## C₈H₆Se₂ in #14
r²SCAN+D3(BJ) results
direction-averaged hole mass mh (harmonic mean): 2.304 m0

## InTlF₆ in #148, using the BiTlF₆ cell parameters
r2SCAN results
remark: doubtful
direction-averaged hole mass mh (harmonic mean): 1.695 m0

## Sc₂Ti₂O₇ in #227
PBEsol results
remark: doubtful
direction-averaged hole mass mh (harmonic mean): 1.038 m0

## MgZnMo₂N₄ in #164, ε = -3.6% along [0001], all other strain components zero
PBEsol results
direction-averaged hole mass mh (harmonic mean): 0.619 m0
energy relative to the unstrained structure: 25.76 meV/atom
uniaxial stress (tension positive): -24.07 GPa

## Pb₂SnTiO₆ in #123
PBEsol results
direction-averaged hole mass mh (harmonic mean): 0.469 m0

## C₆Al₂Cl₁₀N₂S₄ in #2
r²SCAN+D4 results
remark: doubtful
direction-averaged hole mass mh (harmonic mean): 2.946 m0

## Ca3GeO5 in P-43m
rSCAN results
direction-averaged hole mass mh (harmonic mean): 2.186 m0

## SrGeCl₆ in #225
PBEsol results
remark: doubtful
direction-averaged hole mass mh (harmonic mean): 2.120 m0

## Mg2GeO4 in Cmc21, on the lattice of Mg2SiO4
r2SCAN results
remark: doubtful
direction-averaged hole mass mh (harmonic mean): 1.369 m0

## Ba₃SrNb₂O₉ in #164
MGGAC results
remark: doubtful
direction-averaged hole mass mh (harmonic mean): 1.872 m0

## RbAlHf2O6 in P4/mmm
PBEsol results
remark: doubtful
direction-averaged hole mass mh (harmonic mean): 2.513 m0

## Sr₂Hf₂ZrO₈ in #12, using the Ba₂Hf₂ZrO₈ cell parameters
TASK results
direction-averaged hole mass mh (harmonic mean): 2.836 m0

## KRb5Au2Br4 in C2/m
PBEsol results
remark: doubtful
direction-averaged hole mass mh (harmonic mean): 2.457 m0

## TaS₂H in #160
r2SCAN results
direction-averaged hole mass mh (harmonic mean): 0.838 m0

## CsTl₂TaSe₄ in #121
PBEsol results
direction-averaged hole mass mh (harmonic mean): 0.584 m0
isotropic shear modulus μ (Hill approximation): 6.27 GPa
E_Hill: 16.96 GPa
C11: 53.14 GPa
C12: 9.04 GPa

## open-framework Si (Si24) in #63, uniaxial [001] strain of +1.6%
MS0 results
direction-averaged hole mass mh (harmonic mean): 0.338 m0
energy relative to the unstrained structure: 2.539 meV/atom
uniaxial stress (tension positive): 2.361 GPa
observed: unstrained Si (phase not stated): hole mass = 0.16 m_e (lowest hole mass)